Computed values

tetragonal WSi2, (110) slab, slab thickness = 11.3 Å
functional: DFT (PBEsol)
remark: doubtful: it includes the strain energy of another functional's geometry
surface energy γ: 2.55 J m-2

Ga2AlN3 (Imm2), (010) surface, 14.3 Å film
functional: DFT (PBE)
surface energy γ: 1.72 J m-2

tetragonal ordered Hf0.5Zr0.5C (P4/mmm), (110) slab, slab thickness = 9.3 Å
functional: revPBE
remark: doubtful: it includes the strain energy of another functional's geometry
surface energy γ: 1.52 J m-2

trigonal WMo2 (P-3m1), (0001) slab, slab thickness = 5.4 Å
functional: EAM (force field)
surface energy γ: 2.88 J m-2

monoclinic ordered Hf0.5Zr0.5Se2 (P2_1/m), (010) slab, slab thickness = 4.0 Å
functional: PET-MAD-S 1.6+D3(BJ) (machine-learned potential)
surface energy γ: 0.49 J m-2

AuAgI2 (R3m), (11-20) surface, 4.6 Å film
functional: DFT (PBEsol)
surface energy γ: 0.09 J m-2

trigonal MnNiSeTe (P3m1), (11-20) slab, slab thickness = 5.8 Å
functional: DFT (PBE)
surface energy γ: 0.17 J m-2

rock-salt AgCl (Fm-3m), (001) surface, 16.3 Å film
functional: r2SCAN+rVV10
remark: doubtful: it includes the strain energy of another functional's geometry
surface energy γ: 0.38 J m-2

rhombohedral TaNbCN (R-3m), (11-20) slab, slab thickness = 7.8 Å
functional: PET-OMAD-S (machine-learned potential)
surface energy γ: 2.97 J m-2

cubic Fe2RuPb (Fm-3m), (110) slab, slab thickness = 6.5 Å
functional: DFT (PBE)
remark: doubtful: it includes the strain energy of another functional's geometry
surface energy γ: 0.78 J m-2

monoclinic Ni3Sn4 (C2/m), (110) slab, slab thickness = 11.4 Å
functional: DFT (PBEsol)
surface energy γ: 1.28 J m-2

orthorhombic TiSnSe4 (Imma), (110) slab, slab thickness = 8.0 Å
functional: DFT (r2SCAN)
remark: doubtful: it includes the strain energy of another functional's geometry
surface energy γ: 0.26 J m-2